We ran DFT-HSE06 on CaCdRuZn3 [R3m] (remark: doubtful: the cell and its end members may not have kept one structure) and found that its ΔH<sub>mix</sub> relative to Ca<sub>2</sub>RuZn<sub>3</sub> (R-3m) and Cd<sub>2</sub>RuZn<sub>3</sub> (R-3m) is -78.44 meV atom⁻¹.